YbPdIn2 (space group Cmcm) | r²SCAN | electric field gradient V_zz at Pd 5.45 ×10²¹ V/m² | Pd quadrupolar asymmetry parameter η_Q 0.63 | Pd quadrupolar coupling constant C_Q (absolute value) 87.0 MHz | maximum palladium nuclear quadrupole resonance (NQR) frequency 24.5 MHz | electric field gradient V_zz at In 7.44 ×10²¹ V/m² | In quadrupolar asymmetry parameter η_Q 0.41
RhSi (space group P21/c, monoclinic) | r²SCAN | calculated band gap 0.00 eV
Hg2C2S3I4 (space group P21/c, monoclinic) | r2SCAN+rVV10 | mercury 5d occupation number per atom 10 | centroid of the occupied Hg 5d PDOS (E_VBM = 0) -6.16 eV | carbon 2p occupation number per atom 3.1 | sulfur 3p occupation number per atom 3.9 | iodine 5p occupation number per atom 5.4 | centroid of the occupied I 5p PDOS (E_VBM = 0) -1.40 eV
AuSnIrS3 (space group Cmcm, orthorhombic) | r²SCAN | electric field gradient V_zz at Sn -16.3 ×10²¹ V/m² | Sn quadrupolar asymmetry parameter η_Q 0.42
C24H30B2N2O2 (space group P-1, triclinic) | r2SCAN+rVV10 | CBM effective mass 3.40 m0
PdAu2F6 (space group P-1, triclinic) | r2SCAN+rVV10 shifted to the HSE06 gap | calculated blueshift of the absorption onset from the bandgap 0.12 eV | photon energy hν at the 10 per micron onset of direct absorption 2.58 eV | α_dir(589 nm) 3.9 per μm | ideal solar conversion efficiency of a 0.5 micron thick PV cell without phonon-assisted absorption 21.5 %
YZn6Ga6 (space group Immm, orthorhombic) | r²SCAN | CIE 1976 lightness 90 | redness (a*) 1 | yellowness (b*) 0.00 | C* 1
FeCo3 (space group P-1, triclinic) | r²SCAN | magnetic moment per atom 2.15 μB per atom
GaAlSb2 (space group R3m, rhombohedral) | r2SCAN+rVV10 | linear pressure coefficient of E_g 83.6 meV/GPa | calculated band gap volume deformation potential -4.74 eV | calculated derivative of the smallest direct gap with respect to ln V -4.74 eV | incompressibility K 56.6 GPa
Ta2NbPt8 (space group C2/m, monoclinic) | r²SCAN | volume-normalised absorption cross-section of a small spherical particle in water over 400–700 nm 8.3 μm²/μm³ | volume-normalised absorption cross-section of a small spherical particle in water over 700–1350 nm 3.4 μm²/μm³
Mg(VO)2(PO4)2·4H2O (space group I4/m, tetragonal) | r2SCAN+U | ΔE_f -1.96 eV per atom
ScHfN2 (space group P63/mmc, hexagonal) | r²SCAN | electric field gradient V_zz at Sc -0.99 ×10²¹ V/m² | Sc quadrupolar asymmetry parameter η_Q 0.00 | Sc quadrupolar coupling constant C_Q (absolute value) 5.28 MHz | maximum scandium nuclear quadrupole resonance (NQR) frequency 1.13 MHz | electric field gradient V_zz at Hf 1.70 ×10²¹ V/m² | Hf quadrupolar asymmetry parameter η_Q 0.00